Simulation summary

kesterite-type Cu<sub>2</sub>ZnGeTe<sub>4</sub>, Mn substitutional on Zn (Mn<sub>Zn</sub>), substituted fraction x = 1/4
functional: r2SCAN+rVV10
net spin moment of the cell: 5 μB
largest spin moment on one atom: 4.381 μB

magnesium scandium tin nitride (MgSc<sub>6</sub>SnN<sub>8</sub>) (P-42m), Si substitutional on N (Si<sub>N</sub>) (next to 1 Mg and 3 Sc), substituted fraction x = 1/16
functional: DFT-PBEsol
net spin moment of the cell: 1 μB
largest spin moment on one atom: 0.296 μB

CuC<sub>2</sub>N<sub>3</sub> (Cmcm), Co substitutional on Cu (Co<sub>Cu</sub>), substituted fraction x = 1/8
functional: rVV10
net spin moment of the cell: 2 μB
largest spin moment on one atom: 1.635 μB

SrFe<sub>2</sub>OS<sub>2</sub> (Pmmn), Ga substitutional on Fe (Ga<sub>Fe</sub>), with 25% gallium
functional: hybrid DFT (HSE06)
remark: not the ground state
net spin moment of the cell: 11 μB
largest spin moment on one atom: 3.601 μB

ordered Cd<sub>0.75</sub>Zn<sub>0.25</sub>S (R3m), neutral Cd vacancy (V<sub>Cd</sub>) (site 1 of 3), periodic cell with 32 atoms
functional: r2SCAN+rVV10
remark: doubtful: the moment doesn't fit the electron count, so bands are partly filled on this k-mesh
net spin moment of the cell: 1.576 μB
largest spin moment on one atom: 0.358 μB

GaAlBN3 (P21), neutral Ga vacancy, 36-atom cell
functional: r2SCAN+D4
remark: doubtful: the cell isn't fully relaxed
net spin moment of the cell: 3 μB
largest spin moment on one atom: 0.514 μB

InGa2PAs2 (P3m1), neutral In vacancy (site 1 of 2), 36-atom cell
functional: hybrid DFT (HSE06)
remark: doubtful
net spin moment of the cell: 1 μB

strontium vanadium nitride (Sr<sub>2</sub>VN<sub>3</sub>) (C2/c), Ti substitutional on vanadium (Ti<sub>V</sub>), substituted fraction x = 1/4
functional: DFT (r2SCAN)
net spin moment of the cell: 1 μB
largest spin moment on one atom: 0.241 μB

MgCu2SiS4 (Pmn21), Ni substituting for Mg, 1 in 4
functional: DFT (r2SCAN)
net spin moment of the cell: 2 μB
largest spin moment on one atom: 1.289 μB

Cd<sub>2</sub>OSe (I-42d), Cu substitutional on Cd (Cu<sub>Cd</sub>), substituted fraction x = 1/16
functional: LDA+U
net spin moment of the cell: 0.983 μB
largest spin moment on one atom: 0.393 μB

ordered Sc<sub>0.5</sub>In<sub>0.375</sub>Al<sub>0.125</sub>N (Pmm2), C substitutional on N (C<sub>N</sub>) (site 3 of 6), substituted fraction x = 1/16
functional: DFT (r2SCAN)
remark: doubtful
net spin moment of the cell: 0.102 μB
largest spin moment on one atom: 0.031 μB

YHBrI (R3m), neutral native Y interstitial (Y<sub>i</sub>), periodic cell with 28 atoms
functional: optB88-vdW
net spin moment of the cell: 1.093 μB
largest spin moment on one atom: 0.401 μB

Na2AgTlF6 (R3), neutral Tl interstitial, 30-atom cell
functional: PBEsol+D3
remark: doubtful
net spin moment of the cell: 0.024 μB
largest spin moment on one atom: 0.007 μB

indium gallium aluminum nitride (InGaAlN<sub>3</sub>) (Cc), Si substitutional on N (Si<sub>N</sub>) (next to 1 Al, 2 Ga and 1 In), with 16.7% silicon
functional: mBJ
net spin moment of the cell: 1 μB
largest spin moment on one atom: 0.226 μB

Sc<sub>4</sub>Cu<sub>4</sub>PO<sub>7</sub> (Cm), near configuration
functional: DFT (r2SCAN)
net spin moment of the cell: 1.999 μB
largest spin moment on one atom: 0.203 μB

orthorhombic ZnSiN2 (Pna21), Mn substituting for Si, 1 in 8
functional: HLE16
net spin moment of the cell: 3 μB
largest spin moment on one atom: 3.382 μB

Bi2STeCl2 (P3m1), Sb substituting for Te, 25% Sb
functional: DFT (LDA)
remark: doubtful
net spin moment of the cell: 0.428 μB
largest spin moment on one atom: 0.104 μB

Co-Ag-Cu compound Co<sub>3</sub>AgCu<sub>3</sub> (P6<sub>3</sub>mc), Mn substitutional on Cu (Mn<sub>Cu</sub>) (site 1 of 3), with 5.56% manganese
functional: DFT (r2SCAN)
remark: doubtful: differences from other cells or methods may come from unequal k-meshes, smearings or other settings
net spin moment of the cell: 36.68 μB

CrHfCN (P3m1), neutral Cr vacancy (V<sub>Cr</sub>) (site 3 of 3), periodic cell with 48 atoms
functional: hybrid DFT (HSE06)
net spin moment of the cell: 29.09 μB
largest spin moment on one atom: 2.942 μB

ordered YIn<sub>0.5</sub>Al<sub>0.5</sub>N<sub>2</sub> (Pm), neutral N vacancy (V<sub>N</sub>) (site 4 of 4), periodic cell with 32 atoms
functional: vdW-DF
remark: doubtful: the moment doesn't fit the electron count, so bands are partly filled on this k-mesh
net spin moment of the cell: 0.854 μB
largest spin moment on one atom: 0.108 μB

Cd<sub>3</sub>Zn<sub>4</sub>S<sub>3</sub>Te<sub>4</sub> (R3m), As substitutional on Te (As<sub>Te</sub>) (next to 1 Cd and 3 Zn), substituted fraction x = 1/12
functional: r2SCAN+D3(BJ)-ATM
remark: doubtful
net spin moment of the cell: 0.264 μB
largest spin moment on one atom: 0.073 μB

scandium gold oxide (ScAuO<sub>3</sub>) (Cmmm), neutral native Au interstitial (Au<sub>i</sub>), periodic cell with 30 atoms
functional: vdW-DF2
remark: doubtful: the moment doesn't fit the electron count, so bands are partly filled on this k-mesh
net spin moment of the cell: 0.534 μB
largest spin moment on one atom: 0.245 μB

NaLi2LaBi2 (C2/m), Ca substituting for Na, 1 in 4
functional: PBEsol+D3(BJ)
remark: doubtful
net spin moment of the cell: 0.004 μB
largest spin moment on one atom: 0.000 μB

zinc sulfide (ZnS) (P3m1), Na substitutional on Zn (Na<sub>Zn</sub>) (site 2 of 8), substituted fraction x = 1/24
functional: DFT (r2SCAN)
remark: doubtful
net spin moment of the cell: 0.130 μB
largest spin moment on one atom: 0.026 μB